compound & case & theory & remark & result \\
\hline
Ge-alloyed CaTiO3 perovskite with 1 Ge on the Ti sublattice per 8 formula units & stress-free, space group P-1, pseudocubic axes a ≤ b ≤ c, single domain at 0 K and fixed strain & PBEsol & the same calculation in r2SCAN+rVV10 missed its lab check; functionals disagree over twofold along one direction; r2SCAN+rVV10 overestimates undoped CaTiO3's permittivity & avg. static dielectric constant κ 293; static εr (E ∥ a) 202; static dielectric tensor component εbb 322; static relative permittivity along the c axis 355 \\
tetragonal (P42/nmc) ZrO2 with Pb on 3.12% of the cation sites and compensating vacancies on 1.56% of the O sites & stress-free, one quasi-random Zr31PbO63 cell & HSE06 & the same calculation in r2SCAN+rVV10 missed its lab check; the tetragonal cell is distorted, and is tetragonal only on average; functionals disagree widely & average low-frequency dielectric constant at constant strain 43.6; smallest principal value of εr^S (static) 19.7; median principal value of the static relative permittivity tensor, constant strain 44.0; highest principal static relative permittivity at constant strain 67.0 \\
Y-doped ferroelectric ZrO2 (Pca21, 12.5% cation substitution, 3.12% of O sites vacant for charge compensation) with dopants filling adjacent (001) cation planes one after another & stress-free, Zr28Y4O62 cell & PBEsol & the polar phase is strongly distorted; linear only in small fields & average low-frequency dielectric constant at constant strain 33.4; static k value along the long a-axis at fixed strain 23.9; static relative permittivity εr along the b axis at constant strain 31.1; static k value along the polar c axis at fixed strain 45.1 \\
t-HfO2:Y (P42/nmc) with 18.8% Y on the cation sublattice and 4.69% charge-compensating V_O on the O sublattice & stress-free, one quasi-random Hf26Y6O61 cell & HSE06 & the same calculation in r2SCAN+rVV10 missed its lab check; the tetragonal cell is distorted, and is tetragonal only on average; linear only in small fields; nearer to cubic than to tetragonal & average low-frequency dielectric constant at constant strain 28.3; smallest principal value of εr^S (static) 24.6; median principal value of the static relative permittivity tensor, constant strain 25.6; highest principal static relative permittivity at constant strain 34.7 \\
perovskite LaLuO3 & (001) film at -2% biaxial strain, space group P21/m, pseudocubic axes a ≤ b, single domain at 0 K and fixed strain & PBEsol & not checked against measurements & avg. static dielectric constant κ 30.8; out-of-plane static κ 33.0; static εr (E ∥ a) 23.8; static dielectric tensor component εbb 35.7; static relative permittivity along the c axis 32.9 \\
monoclinic ZrO2, space group P21/c, doped with beryllium (9.38% of cation sites) and containing 4.69% compensating oxygen vacancies & stress-free, one quasi-random Zr29Be3O61 cell & PBEsol & - & average low-frequency dielectric constant at constant strain 19.0; smallest principal value of εr^S (static) 16.7; median principal value of the static relative permittivity tensor, constant strain 19.8; highest principal static relative permittivity at constant strain 20.5 \\
tetragonal (P42/nmc) ZrO2 with Al on 12.5% of the cation sites and Mo on 6.25% of the cation sites & stress-free, one quasi-random Zr26Al4Mo2O64 cell & PBEsol & the same calculation in r2SCAN+rVV10 missed its lab check; the tetragonal cell is distorted, and is tetragonal only on average & average low-frequency dielectric constant at constant strain 32.0; smallest principal value of εr^S (static) 20.8; median principal value of the static relative permittivity tensor, constant strain 32.6; highest principal static relative permittivity at constant strain 42.6 \\
ZrO2 with the monoclinic P21/c structure and dual cation substitution by Sc (6.25%) and Mo (3.12%) & stress-free, one quasi-random Zr29Sc2MoO64 cell & r²SCAN+rVV10 & - & average low-frequency dielectric constant at constant strain 20.4; smallest principal value of εr^S (static) 16.3; median principal value of the static relative permittivity tensor, constant strain 21.4; highest principal static relative permittivity at constant strain 23.4 \\
Zr-doped Pca21 HfO2, 50% of cation sites, with (010)-layered dopants occupying adjacent cation planes in sequence & stress-free, Hf16Zr16O64 cell & r2SCAN & - & average low-frequency dielectric constant at constant strain 23.7; static k value along the long a-axis at fixed strain 20.5; static relative permittivity εr along the b axis at constant strain 25.8; static k value along the polar c axis at fixed strain 24.7 \\
m-phase HfO2 with P21/c symmetry & clamped to the polar phase's (001) plane at +3% biaxial strain, in its own lowest orientation & r2SCAN & not checked against measurements & average low-frequency dielectric constant at constant strain 18.1; εzz(0) at fixed strain, z along the film normal, long and twofold axes perpendicular to z 20.1; direction-averaged optical permittivity 4.53; smallest principal value of εr^S (static) 15.4; median principal value of the static relative permittivity tensor, constant strain 18.8; highest principal static relative permittivity at constant strain 20.2 \\
HfO2 with the monoclinic P21/c structure and dual cation substitution by In (6.25%) and Nb (6.25%) & stress-free, one quasi-random Hf28In2Nb2O64 cell & r2SCAN & - & average low-frequency dielectric constant at constant strain 18.7; smallest principal value of εr^S (static) 15.2; median principal value of the static relative permittivity tensor, constant strain 19.6; highest principal static relative permittivity at constant strain 21.2 \\
ZrO2 with the monoclinic P21/c structure and dual cation substitution by Y (3.12%) and V (3.12%) & stress-free, one quasi-random Zr30YVO64 cell & LDA & - & average low-frequency dielectric constant at constant strain 20.8; smallest principal value of εr^S (static) 16.6; median principal value of the static relative permittivity tensor, constant strain 22.0; highest principal static relative permittivity at constant strain 24.0 \\
Hf0.5Zr0.5O2 (polar orthorhombic, Pca2_1) co-doped with Al on 6.25% and Y on 6.25% of cation sites, with charge-compensating vacancies on 3.12% of the O sublattice & stress-free, one quasi-random Hf14Zr14Al2Y2O62 cell & PBEsol & - & average low-frequency dielectric constant at constant strain 26.6; static k value along the long a-axis at fixed strain 21.6; static relative permittivity εr along the b axis at constant strain 27.2; static k value along the polar c axis at fixed strain 31.1 \\
t-ZrO2:Al (P42/nmc) with 12.5% Al on the cation sublattice and 3.12% charge-compensating V_O on the O sublattice & stress-free, one quasi-random Zr28Al4O62 cell & PBEsol & the same calculation in r2SCAN+rVV10 missed its lab check; the tetragonal cell is distorted, and is tetragonal only on average & average low-frequency dielectric constant at constant strain 28.1; smallest principal value of εr^S (static) 23.4; median principal value of the static relative permittivity tensor, constant strain 28.9; highest principal static relative permittivity at constant strain 31.9 \\
Sr-doped polar orthorhombic HfO2 (Pca2₁) with Sr on 6.25% of cation sites and charge-compensating vacancies on 3.12% of O sites & (001) film at +2% biaxial strain, one quasi-random Hf30Sr2O62 cell & r²SCAN+rVV10 & not checked against measurements & average low-frequency dielectric constant at constant strain 23.7; out-of-plane static dielectric constant at fixed strain 24.7; direction-averaged optical permittivity 4.60; static k value along the long a-axis at fixed strain 21.4; static relative permittivity εr along the b axis at constant strain 25.1; static k value along the polar c axis at fixed strain 24.7 \\
perovskite SrTiO3 with 1 In for Ti and 1 interstitial H in 4 formula units & lowest arrangement found, stress-free, space group P1, pseudocubic axes a ≤ b ≤ c, single domain at 0 K and fixed strain & LDA & the same calculation in r2SCAN+rVV10 missed its lab check; functionals disagree over twofold along one direction; the cell is polar, so this may be a frozen ferroelectric's response; omits the quantum motion that keeps real SrTiO3 non-polar & avg. static dielectric constant κ 65.3; static εr (E ∥ a) 55.2; static dielectric tensor component εbb 116; static relative permittivity along the c axis 24.3 \\
monoclinic Hf0.5Zr0.5O2, space group P21/c, doped with gallium (6.25% of cation sites) and containing 1.56% compensating oxygen vacancies & clamped to the polar phase's (001) plane at -1% biaxial strain, in its own lowest orientation, one quasi-random Hf15Zr15Ga2O63 cell & r2SCAN & not checked against measurements & average low-frequency dielectric constant at constant strain 18.6; static permittivity normal to the film at fixed strain, with its long axis along the film's normal and its twofold axis in the film's plane 16.2; direction-averaged optical permittivity 4.67; smallest principal value of εr^S (static) 15.6; median principal value of the static relative permittivity tensor, constant strain 19.6; highest principal static relative permittivity at constant strain 20.5 \\
Ruddlesden-Popper form of Ca2ZrO4 & (001) film at 0% biaxial strain, space group Pbca, the ideal Ruddlesden-Popper cell's axes a ≤ b, single domain at 0 K and fixed strain & r²SCAN+rVV10 with PBEsol's Born charges and ε∞ & not checked against measurements & avg. static dielectric constant κ 20.6; out-of-plane static κ 14.7; static εr (E ∥ a) 23.6; static dielectric tensor component εbb 23.6; static relative permittivity along the c axis 14.7 \\
Ba-doped polar orthorhombic Hf0.75Zr0.25O2 (Pca2₁) with Ba on 3.12% of cation sites and charge-compensating vacancies on 1.56% of O sites & stress-free, one quasi-random Hf23Zr8BaO63 cell & HSE06 & - & average low-frequency dielectric constant at constant strain 22.2; static k value along the long a-axis at fixed strain 19.7; static relative permittivity εr along the b axis at constant strain 23.2; static k value along the polar c axis at fixed strain 23.5 \\
tetragonal (P42/nmc) ZrO2 with Y on 6.25% of the cation sites and compensating vacancies on 1.56% of the O sites & clamped to the polar phase's (001) plane at -3% biaxial strain, in its own lowest orientation, one quasi-random Zr30Y2O63 cell & r2SCAN & the same calculation in r2SCAN+rVV10 missed its lab check & average low-frequency dielectric constant at constant strain 37.5; out-of-plane static dielectric constant at fixed strain, with the fourfold axis along the film normal 19.8; smallest principal value of εr^S (static) 19.8; median principal value of the static relative permittivity tensor, constant strain 43.7; highest principal static relative permittivity at constant strain 48.9 \\
polar o-Hf0.5Zr0.5O2 with 3.12% of the cations replaced by Ge & stress-free, one quasi-random Zr16Hf15GeO64 cell & HSE06 & - & average low-frequency dielectric constant at constant strain 23.3; static k value along the long a-axis at fixed strain 19.6; static relative permittivity εr along the b axis at constant strain 25.5; static k value along the polar c axis at fixed strain 24.7 \\
ZrO2 (polar orthorhombic, Pca2_1) co-doped with La on 3.12% and Y on 3.12% of cation sites, with charge-compensating vacancies on 1.56% of the O sublattice & stress-free, one quasi-random Zr30LaYO63 cell & PBEsol & - & average low-frequency dielectric constant at constant strain 26.8; static k value along the long a-axis at fixed strain 23.1; static relative permittivity εr along the b axis at constant strain 28.3; static k value along the polar c axis at fixed strain 29.0 \\
monoclinic HfO2 (P21/c) alloyed with Ce at 12.5% of the metal sites & stress-free, one quasi-random Hf28Ce4O64 cell & r2SCAN & - & average low-frequency dielectric constant at constant strain 19.6; smallest principal value of εr^S (static) 16.8; median principal value of the static relative permittivity tensor, constant strain 20.0; highest principal static relative permittivity at constant strain 22.1 \\
tetragonal P42/nmc Hf0.5Zr0.5O2 with Ti substituting 6.25% of the cations & clamped to the polar phase's (111) plane at -2% biaxial strain, in its own lowest orientation, one quasi-random Hf15Zr15Ti2O64 cell & r²SCAN+rVV10 & this method missed its lab check; the tetragonal cell is distorted, and is tetragonal only on average & average low-frequency dielectric constant at constant strain 25.8; zero-frequency out-of-plane permittivity, strain-clamped, with the fourfold axis roughly 55° from the film normal 23.3; smallest principal value of εr^S (static) 17.9; median principal value of the static relative permittivity tensor, constant strain 25.4; highest principal static relative permittivity at constant strain 34.1 \\